Computed values

| Compound | Space group | Theory | Remark | Energy relative to the composition-weighted average of BaCuSb and SrCuSb in their P63/mmc forms [meV per atom] |
|---|---|---|---|---|
| Cu₂SrBaSb₂ | Imm2 | rev-vdW-DF2 | doubtful: it includes the strain energy of another functional's geometry | 10.03 |